[HISS] VMoF₆ (vanadium molybdenum fluoride) in R-3, #148, +0.75% uniaxial strain along [11-20]: largest spin moment on one atom = 2.038 μB, energy relative to the unstrained cell = 0.078 meV/atom, uniaxial stress, positive in tension = 0.263 GPa
[BLYP+SOC] CrTiSi3C5 in P3m1: largest spin moment on one atom = 1.989 μB, largest orbital moment on one atom, in size = 0.018 μB
[PBEsol] CaMnSi2O6 in R-3, -3% uniaxial strain along [11-20], other dimensions held: largest spin moment on one atom = 4.272 μB, uniaxial stress, positive in tension = -5.700 GPa
[HSE06] GdCuO₂ (gadolinium copper oxide) in R-3m, #166: largest spin moment on one atom = 6.936 μB